Computed values

| compound | case | method | remark | calculated band gap (counting any defect levels) [eV] |
|---|---|---|---|---|
| polar orthorhombic (Pca21) ZrO2 with Ce on 6.25% of the cation sites | (001) film at -1% biaxial strain, one quasi-random Zr30Ce2O64 cell | HSE06 on r²SCAN+rVV10 geometries | not checked against measurements | 4.05 |